B1 ZnSe by r2SCAN+D3(BJ) -> mean Fermi velocity 4.616 10⁵ m/s, energy relative to the zinc blende structure 296.8 meV/atom
alpha-Zr, +1.2% uniaxial deformation along [11-20] by r2SCAN meta-GGA (remark: doubtful) -> mean Fermi velocity 3.417 10⁵ m/s
B2 AlCo [Pm-3m], +2% uniaxial deformation along [001] by DFT (PBEsol) (remark: doubtful) -> mean Fermi velocity 2.909 10⁵ m/s
ReW [Pm-3m] by optB86b-vdW (remark: doubtful) -> mean Fermi velocity 5.882 10⁵ m/s
InCu2Ag [P-6m2] by DFT (PBE) (remark: doubtful) -> mean Fermi velocity 9.774 10⁵ m/s
AlCu2Ru [P-3m1] by WC (remark: doubtful) -> mean Fermi velocity 3.128 10⁵ m/s
4H-Ag [P6_3/mmc], initially P63/mmc by DFT (PBE) (remark: doubtful) -> mean Fermi velocity 13.39 10⁵ m/s, energy relative to the fcc structure -2.08 meV/atom
InAg3 [Pmm2] by DFT (PBE) (remark: doubtful) -> mean Fermi velocity 10.17 10⁵ m/s
In2Bi [Fm-3m], keeping the AuIn2 lattice by DFT (PBE) -> mean Fermi velocity 7.608 10⁵ m/s
ε-TiH2 [I4/mmm] by DFT-LDA (remark: doubtful) -> mean Fermi velocity 2.180 10⁵ m/s
CuNi [I4_1/amd] by DFT (PBE) -> mean Fermi velocity 2.084 10⁵ m/s
body-centered cubic Ba, pressure: 6 GPa by revTPSS (remark: doubtful) -> mean Fermi velocity 4.512 10⁵ m/s
NiAs-type NiS by DFT (PBE) (remark: doubtful) -> mean Fermi velocity 3.426 10⁵ m/s
hexagonal NiSb by DFT-LDA (remark: doubtful) -> mean Fermi velocity 6.116 10⁵ m/s
Pd3Pb [Pm-3m] by PBEsol+SOC -> mean Fermi velocity 1.975 10⁵ m/s
hcp Zn, +1.2% isotropic strain within the (0001) plane by DFT (PBEsol) -> mean Fermi velocity 12.96 10⁵ m/s, Drude plasma energy (mean over directions) 9.168 eV, Drude plasma energy (in the basal plane) 8.043 eV, Drude plasma energy (along c) 11.08 eV, resistivity times mean free path, ρλ (mean over directions) 8.771 10⁻¹⁶ Ω m², resistivity times mean free path, ρλ (in the basal plane) 10.54 10⁻¹⁶ Ω m² [experiment: unstrained Zn (P63/mmc): plasma energy = 10 eV]
Sn2Pb [Fm-3m], keeping the PtSn2 lattice by DFT (PBEsol) -> mean Fermi velocity 12.13 10⁵ m/s
Sn3Cu [P4/mmm] by DFT-LDA (remark: doubtful) -> mean Fermi velocity 10.84 10⁵ m/s
Ga3Rh [Pm-3m] by optB88-vdW (remark: doubtful) -> mean Fermi velocity 4.514 10⁵ m/s
rock-salt CdSe by DFT (PBEsol) -> mean Fermi velocity 4.429 10⁵ m/s, energy relative to the zinc blende structure 92.66 meV/atom
hcp La, -2.25% isotropic strain within the (10-10) plane by PBEsol+SOC (remark: doubtful) -> mean Fermi velocity 2.969 10⁵ m/s
Pd3Ti [Pm-3m], on the lattice of Pd3Sn by DFT (PBE) -> mean Fermi velocity 2.164 10⁵ m/s
TaVB2 [P-6m2], keeping the VTaC2 lattice by DFT (PBEsol) -> mean Fermi velocity 4.351 10⁵ m/s, Drude plasma energy (mean over directions) 2.751 eV, Drude plasma energy (in the basal plane) 2.242 eV, Drude plasma energy (along c) 3.558 eV, resistivity times mean free path, ρλ (mean over directions) 32.83 10⁻¹⁶ Ω m², resistivity times mean free path, ρλ (in the basal plane) 45.56 10⁻¹⁶ Ω m²
Sn2CuIn [P-6m2] by r2SCAN+D3(BJ) (remark: doubtful) -> mean Fermi velocity 11.01 10⁵ m/s